Simulation summary

Cl + Ga system (two neutral atoms in free space), classical trajectories on the repulsive branch of the lowest potential curve found, Cl impinging on stationary Ga, laboratory impact energy
functional: scalar-relativistic r2SCAN
remark: not checked against measurements
elastic stopping cross section at 151 eV: 225 eV Å²
elastic stopping cross section at 453 eV: 393 eV Å²
elastic stopping cross section at 1508 eV: 679 eV Å²
elastic stopping cross section at 4525 eV: 975 eV Å²

P + Xe system (two neutral atoms in free space), classical trajectories on the repulsive branch of the lowest potential curve found, Xe impinging on stationary P, laboratory impact energy
functional: scalar-relativistic r2SCAN
remark: not checked against measurements
elastic stopping cross section at 524 eV: 764 eV Å²
elastic stopping cross section at 1572 eV: 1310 eV Å²
elastic stopping cross section at 5239 eV: 2160 eV Å²
elastic stopping cross section at 15717 eV: 3070 eV Å²